formula  system  functional  remark  result
amorphous SiO2 film surface with an areal OH density of 4.1/nm²  reaction O-H* + Hf(NMe2)4 → O-Hf(NMe2)3* + HNMe2 (Hf(NMe2)4 = tetrakis(dimethylamido)hafnium) at a full inhibitor layer of butanoic acid (bound by nPrCOOH + OH* → C4H7O2* + H2O; 3.4 per nm²), simulation cell cross-section 1.45 nm²  HSE06-D3(BJ)//r2SCAN+rVV10  not checked against measurements; an unconfirmed saddle; one patch of a glass that a learned potential made; the slab has a lower form  TS energy relative to separated reactants 0.55 eV; surface reaction barrier starting from the adsorbed state 1.39 eV
amorphous Si3N4 with 4.3 NH2 and 4.3 NH per nm²  reaction [C2H2N3]* + Mo(CO)6 → [C2H2N3]Mo(CO)5* + CO at a full inhibitor layer of 1,2,4-triazole (bound by triazole + NH2* → C2H2N3* + NH3; 3.4 per nm²), less one molecule per cell,, 1.16 nm² cell  rev-vdW-DF2//r2SCAN+rVV10  not checked against measurements; its edge-sharing tetrahedra may be unusually reactive; one patch of a glass that a learned potential made; the slab has a lower form  TS energy relative to separated reactants 0.74 eV; surface reaction barrier starting from the adsorbed state 1.35 eV; final-state energy with products adsorbed, relative to reactants at infinite separation -0.12 eV; reaction energy to the fully separated products, referenced to the separated reactants 0.14 eV
clean ruthenium (0001) surface  reaction [C6H6N]* + Ru(cymene)(chd) → [C6H6N]Ru(cymene)* + chd (Ru(cymene)(chd) = (1,3-cyclohexadiene)(p-cymene)ruthenium) at a full inhibitor layer of aniline (bound by aniline → C6H6N* + ½ H2; 1.9 per nm²), simulation cell cross-section 1.57 nm²  r2SCAN+rVV10  not checked against measurements; from a constrained structure, not a true saddle  TS energy relative to separated reactants 1.17 eV; surface reaction barrier starting from the adsorbed state 2.37 eV
amorphous HfO2 with 6.7 OH per nm²  reaction [C4H12NSi]* + Ru(tmm)(CO)3 → [C4H12NSi]Ru(tmm)(CO)2* + CO (Ru(tmm)(CO)3 = tricarbonyl(trimethylenemethane)ruthenium) at a full inhibitor layer of bis(dimethylamino)dimethylsilane (bound by SiMe2(NMe2)2 + H* → SiC4H12N* + C2H7N; 1.7 per nm²), 1.19 nm² cell  ωB97M-V//r2SCAN+rVV10  not checked against measurements; an unconfirmed saddle; one patch of a glass that a learned potential made  TS energy relative to separated reactants 1.25 eV; surface reaction barrier starting from the adsorbed state 1.89 eV
SiBCN glass (H atomic fraction 8%, model stoichiometry Si28B24N54C8H10)  reaction Si-N + H2 → Si-H + H-N of one molecule with one Si-N bond, at one 1.9 Å bond picked for a low product, with the attacked Si bonded to 3 N and 1 C, and the leaving N to 1 B and 2 Si at angles of 103° and 154° to the bond  r2SCAN+rVV10  barely checked against measurements; the glass is a bond-switching model; other bonds change too; this glass's gap and easiest reactions may be those of defects; probably about 0.2 eV too low, to judge by coupled cluster on molecules  reaction barrier measured from the free molecule and the empty glass 1.63 eV; activation barrier ΔE‡ referenced to the molecule's most stable precursor state at the bond 0.08 eV
amorphous Al2O3 film surface with an areal OH density of 7.2/nm²  reaction Mo(C6H6)2 → Mo(C6H6)* + C6H6 at a full inhibitor layer of bis(dimethylamino)dimethylsilane (bound by SiMe2(NMe2)2 + H* → SiC4H12N* + C2H7N; 1.8 per nm²), less one molecule per cell,, simulation cell cross-section 1.11 nm²  HSE06-D3(BJ)//r2SCAN+rVV10  not checked against measurements; a structure isn't fully relaxed; from a constrained structure, not a true saddle; one patch of a glass that a learned potential made; the slab has a lower form; the true top may be higher  TS energy relative to separated reactants -0.04 eV; ΔETS = ETS(with inhibitor) − ETS(without inhibitor), best site on each surface -0.86 eV
clean copper (111) surface  reaction HfCp(NMe2)3 → Hf(C5H5)(NMe2)2* + NMe2* (HfCp(NMe2)3 = (cyclopentadienyl)tris(dimethylamido)hafnium) at a full inhibitor layer of 2,2,6,6-tetramethyl-3,5-heptanedione (enol) (bound by Hthd → C11H19O2* + ½ H2; 1.3 per nm²), simulation cell cross-section 1.48 nm²  r2SCAN+rVV10  not checked against measurements; an unconfirmed saddle; the inhibitors move aside, over an unknown barrier  TS energy relative to separated reactants 0.90 eV; surface reaction barrier starting from the adsorbed state 1.87 eV; ΔETS = ETS(with inhibitor) − ETS(without inhibitor), best site on each surface 1.68 eV
fluorosilicate glass (SiOF) with 7 atomic percent fluorine (model composition Si36F8O68)  reaction Si-F + H2 → Si-H + HF of one molecule with one Si-F bond, at one bond of length 1.59 Å chosen for a low saddle-point energy, nearest-neighbour distances of the attacked Si 1.59 Å (F) and 1.60, 1.60, 1.62 Å (O), leaving F coordinated to 1 Si  PBE0-D3(BJ) on r2SCAN+rVV10 geometries  barely checked against measurements; the glass is a bond-switching model; probably about 0.2 eV too low, to judge by coupled cluster on molecules  reaction barrier measured from the free molecule and the empty glass 2.48 eV; activation barrier ΔE‡ referenced to the molecule's most stable precursor state at the bond 2.62 eV
bare TiN(100)  reaction [C2H3O2]* + MoCp2H2 → H* + [C2H3O2]MoH(C5H5)2* (MoCp2H2 = bis(cyclopentadienyl)dihydridomolybdenum) at a full inhibitor layer of acetic acid (bound by AcOH → C2H3O2* + ½ H2; 5.6 per nm²), less one molecule per cell,, 1.78 nm² cell  rev-vdW-DF2//r2SCAN+rVV10  not checked against measurements; from a constrained structure, not a true saddle; the constraint may raise the top  TS energy relative to separated reactants 2.64 eV; surface reaction barrier starting from the adsorbed state 3.64 eV
Si-rich a-SiN:H with 13 at.% H (Si52N56H16 model)  reaction Si-N + H2 → Si-H + H-N of one molecule with one Si-N bond, one bond selected for low ETS, r = 1.85 Å, CN(attacked Si) = 4 N, CN(leaving N) = 3 Si, θ(Si–N–Si) = 110° and 131° relative to the bond  r2SCAN+rVV10  barely checked against measurements; the glass is a bond-switching model; probably about 0.2 eV too low, to judge by coupled cluster on molecules  reaction barrier measured from the free molecule and the empty glass 1.21 eV; activation barrier ΔE‡ referenced to the molecule's most stable precursor state at the bond 1.32 eV
clean molybdenum (110) surface  reaction Ru(tmm)(CO)3 → Ru(tmm)(CO)2* + CO* (Ru(tmm)(CO)3 = tricarbonyl(trimethylenemethane)ruthenium) at a full inhibitor layer of butanal (bound by butanal → C4H7O* + ½ H2; 5.9 per nm²), less one molecule per cell,, simulation cell cross-section 1.54 nm²  rev-vdW-DF2//r2SCAN+rVV10  not checked against measurements; from a constrained structure, not a true saddle; the inhibitors move aside, over an unknown barrier; the top may be a constrained point on the way into the layer  TS energy relative to separated reactants 2.10 eV; ΔETS = ETS(with inhibitor) − ETS(without inhibitor), best site on each surface 6.86 eV
otherwise H-terminated 4H-SiC(0001) with bilayer steps  reaction SiH2(g) + CH3* → CH2(SiH3)* (insertion in a surface bond) at a surface C atom at a step's edge, adjacent C-H group, surface supercell of 2.62 nm²  RPBE//r2SCAN+rVV10  not checked against measurements; a structure isn't fully relaxed  transition state energy with respect to the isolated reactants 0.73 eV
clean tungsten (110) surface  reaction Mo(CO)6 → Mo(CO)5* + CO* at a full inhibitor layer of ethanol (bound by EtOH → C2H5O* + ½ H2; 6.7 per nm²), less one molecule per cell,, simulation cell cross-section 1.48 nm²  rev-vdW-DF2//r2SCAN+rVV10  not checked against measurements; the inhibitors move aside, over an unknown barrier; the reference layer relaxed to a lower form; the top may be a constrained point on the way into the layer  TS energy relative to separated reactants 2.03 eV; ΔETS = ETS(with inhibitor) − ETS(without inhibitor), best site on each surface 6.87 eV
phosphosilicate glass with one P to eight Si (modelled as Si32P4O74)  reaction P-O + HF → P-F + H-O of one molecule with one P-O bond, at one 1.57 Å bond picked as typical, with the attacked P bonded to 4 O, and the leaving O to 1 P and 1 Si at an angle of 132° to the bond  r2SCAN on r2SCAN+rVV10 geometries  barely checked against measurements; the glass is a bond-switching model; other bonds change too; probably about 0.2 eV too low, to judge by coupled cluster on molecules; the highest of 2 saddles; the H passes by way of another atom; a higher saddle may lie on the way  reaction barrier measured from the free molecule and the empty glass 1.04 eV; activation barrier ΔE‡ referenced to the molecule's most stable precursor state at the bond 1.26 eV
amorphous WO3 with 4.1 OH per nm² (a model of tungsten's native oxide)  reaction [C4H12NSi]H* + MoCl5 → [C4H12NSi]MoCl4* + HCl at a full inhibitor layer of bis(dimethylamino)dimethylsilane (bound by SiMe2(NMe2)2 + 2 H* → SiC4H13N* + C2H7N; 2.0 per nm²), 1.46 nm² cell  r2SCAN+rVV10  not checked against measurements; one patch of a glass that a learned potential made; other bonds change too; the reference layer relaxed to a lower form  TS energy relative to separated reactants -0.36 eV; surface reaction barrier starting from the adsorbed state 0.32 eV
hydroxylated monoclinic ZrO2(-111), with 4.5 bridging OH per nm²  reaction HfCp2Cl2 → Hf(C5H5)2Cl* + Cl* (HfCp2Cl2 = dichlorobis(cyclopentadienyl)hafnium), 1.33 nm² cell  r2SCAN+rVV10  this method missed its lab check on barriers  TS energy relative to separated reactants -1.51 eV